DFT results

| crystal | symmetry | system | theory | result |
|---|---|---|---|---|
| ordered CdS$_{0.5}$Te$_{0.5}$ | P3m1, no. 156 | - | DFT (r2SCAN) | formation energy from the elements -0.63 eV/atom |
| LaYCo4P4 | C2/m | +1% biaxial strain in the (001) plane | DFT-PBE | cell parameter a 10.52 Å; length of lattice vector b 3.939 Å; unit-cell parameter c 7.773 Å; D$_{calc}$ 6.532 g/cm^3; average nearest-neighbour interatomic distance 2.397 Å; smallest first-neighbour distance of cobalt 2.215 Å |
| ScRh$_6$C$_2$Se$_2$ | Pm, no. 6 | +1% biaxial strain in the (010) plane | PET-MAD-S 1.6 (machine-learned potential) | E(ε) − E(0) 1.253 meV/atom; avg. in-plane stress (+ = tension) 1.375 GPa |
| B$_6$AsSb$_5$ | P3m1, no. 156 | - | PET-OMat-S (machine-learned potential) | compression modulus 101 GPa |